1. amorphous lanthanum silicon yttrium oxynitride (Si/(La+Si+Y) = 0.36, Y/(La+Si+Y) = 0.09, N/(N+O) = 0.2): HSE06 (remark: a learned potential made the glass) computed band gap (tail states included) 4.303 eV